Computed values

SrAg4CaO4 [C2] was studied in DFT (PBEsol) (remark: doubtful: it relaxed to a cell whose proportions differ from the given one's by over 8%), where its atomic volume equals 16.1 Å³ per atom.